[MGGAC] PdV2Si2 (P4/mbm), under biaxial strain of -0.75% in the (001) plane: DOS within ~0.2 eV of E_F = 0.841 states/eV per atom